DFT results

Ni2PdPtSi2 (space group P3m1, #156); SCAN; average DOS within approximately ±0.2 eV of the Fermi level 0.358 states/eV per atom
CdGa2Hf (space group P4/mmm, #123); r2SCAN meta-GGA; average DOS within approximately ±0.2 eV of the Fermi level 0.299 states/eV per atom; average band velocity magnitude at EF 8.159 10⁵ m/s
Al3Nb2Pt (space group Cmmm, #65); TM; average DOS within approximately ±0.2 eV of the Fermi level 0.346 states/eV per atom
AsBaPd (space group P-6m2, #187); AM05; average DOS within approximately ±0.2 eV of the Fermi level 0.673 states/eV per atom; average band velocity magnitude at EF 4.187 10⁵ m/s
LaPd2Al (space group R-3m); mBEEF; average DOS within approximately ±0.2 eV of the Fermi level 0.564 states/eV per atom; average band velocity magnitude at EF 5.310 10⁵ m/s
D019 Fe3Ga, uniaxially strained by +1.6% along [0001]; HSE06 hybrid DFT; average DOS within approximately ±0.2 eV of the Fermi level 0.397 states/eV per atom; degree of spin polarisation around EF -29.81 %; maximum atom-resolved spin moment 3.088 μB; vs measured: unstrained Fe3Ga (Fm-3m): ordered moment = 2.18 μB (for Fe, 298 K, site D)
Pb2S3Te2Zn3 (space group R3m, #160); DFT-LDA; average DOS within approximately ±0.2 eV of the Fermi level 0.143 states/eV per atom
AsCuS (space group P-3m1, #164), -0.8% equibiaxial strain in (10-10); DFT (PBEsol); average DOS within approximately ±0.2 eV of the Fermi level 0.266 states/eV per atom; strain energy per atom 0.640 meV atom⁻¹; average in-plane stress (tensile positive) -0.819 GPa
Al3CuPd2 (space group P4/mmm, #123); SOGGA; average DOS within approximately ±0.2 eV of the Fermi level 0.271 states/eV per atom
L12 TiPd3 (space group Pm-3m), -1% biaxial strain in the (001) plane; WC; average DOS within approximately ±0.2 eV of the Fermi level 0.573 states/eV per atom; average band velocity magnitude at EF 2.084 10⁵ m/s; strain energy per atom 2.717 meV atom⁻¹; average in-plane stress (tensile positive) -2.986 GPa
ω-zirconium; SCAN+rVV10; average DOS within approximately ±0.2 eV of the Fermi level 0.923 states/eV per atom; average band velocity magnitude at EF 3.425 10⁵ m/s
Ge2LaPdZn (space group I-4m2, #119); HSE06 hybrid DFT; average DOS within approximately ±0.2 eV of the Fermi level 0.189 states/eV per atom
Ge2Ni2PdTa (space group P4mm, #99); SCAN; average DOS within approximately ±0.2 eV of the Fermi level 0.483 states/eV per atom; degree of spin polarisation around EF -14.69 %; maximum atom-resolved spin moment 0.314 μB
CuLaSi (space group P-6m2, #187), in the unit cell of LaZnSi; DFT-LDA; average DOS within approximately ±0.2 eV of the Fermi level 0.817 states/eV per atom; average band velocity magnitude at EF 2.597 10⁵ m/s; maximum atom-resolved spin moment 0.000 μB
Sc6TaNbO2 (space group Fm-3m); r2SCAN+SOC; average DOS within approximately ±0.2 eV of the Fermi level 1.173 states/eV per atom
Sr2NiAuP2 (space group P-6m2); PBEsol+SOC; average DOS within approximately ±0.2 eV of the Fermi level 0.420 states/eV per atom
MoTa3 (space group P2/m, #10); DFT-LDA; average DOS within approximately ±0.2 eV of the Fermi level 1.004 states/eV per atom; average band velocity magnitude at EF 4.834 10⁵ m/s
CuGaNiRu (space group F-43m, #216); vdW-DF2; average DOS within approximately ±0.2 eV of the Fermi level 1.122 states/eV per atom; average band velocity magnitude at EF 2.592 10⁵ m/s; polarization-averaged intraband plasma energy 4.514 eV; bulk resistivity × MFP, directional mean 7.559 10⁻¹⁶ Ω m²
ScSr2 (space group I4/mmm, #139); HISS (remark: doubtful); average DOS within approximately ±0.2 eV of the Fermi level 1.248 states/eV per atom
AgAu5 (space group Cmmm, #65), uniaxially strained by -1% along [010]; r2SCAN meta-GGA; average DOS within approximately ±0.2 eV of the Fermi level 0.276 states/eV per atom; strain energy per atom 0.309 meV atom⁻¹; σ (uniaxial, tension positive) -0.412 GPa
hexagonal Sb2Te, -0.75% equibiaxial strain in (10-10); LDA+SOC; average DOS within approximately ±0.2 eV of the Fermi level 0.077 states/eV per atom
Al2GaP3 (space group Immm, #71); r2SCAN meta-GGA; average DOS within approximately ±0.2 eV of the Fermi level 0.398 states/eV per atom
Nb8Ag (space group I4/mmm), -1% biaxial strain in the (001) plane; DFT (PBEsol); average DOS within approximately ±0.2 eV of the Fermi level 0.946 states/eV per atom; strain energy per atom 2.785 meV atom⁻¹; average in-plane stress (tensile positive) -2.626 GPa
HfNbSi4W2 (space group Pm, #6); r2SCAN+SOC; average DOS within approximately ±0.2 eV of the Fermi level 0.377 states/eV per atom